Simulation summary

r2SCAN predicts that CsZnSbBr$_{4}$Cl$_{2}$ in C2 has a relative permittivity ε$_{r}$ (electronic contribution, averaged over directions) of 3.301 and a mean long-wavelength refractive index of 1.817.
rVV10 predicts that Ni$_{2}$PdZn$_{3}$ in P4/mmm (at the lattice parameters of Rh$_{2}$PdZn$_{3}$) has a DOS within ~0.2 eV of E$_{F}$ of 0.535 states/eV per atom.
r2SCAN predicts that Sr$_{3}$MoO$_{6}$ in C2/m (at the lattice parameters of Ba$_{3}$MoO$_{6}$) has a calculated minimum direct band gap of 2.567 eV.
Measurements on unstrained SiC (3C, F-43m) find a band gap of 2.3 eV (indirect). PBEsol predicts that zincblende silicon carbide (applied [110]–[001] shear of +0.75%) has a calculated electronic band gap of 1.2 eV.
PBEsol predicts that double perovskite strontium aluminum tantalate in Fm$\bar{3}$m (under an applied pressure of 2.5 GPa) (remark: without LO-TO splitting) has a maximum zone-center phonon frequency (no LO-TO splitting) of 874 cm^-1.
PBEsol gives KCuInGaTe4 in I-4 a cell volume per atom of 32 A^3/atom.
PBEsol gives CsGaPH in P3m1 a cell volume per atom of 22 A^3/atom.
SCAN+rVV10 predicts that PbGeS$_{2}$ in Amm2 has a cell volume per atom of 23 A^3/atom.